{"compound": "ordered Hf0.5Zr0.5O2", "space_group": "P2_1", "system": "Zr-site Cd (Cd_Zr), an ordered alloy", "method": "DD-RSH-CAM", "remark": "this charge state isn't settled", "distance from the Cd atom to its nearest neighbour, O (charge -2) [Å]": 2.15, "displacement of the Cd atom from the lattice site (charge -2) [Å]": 0.07}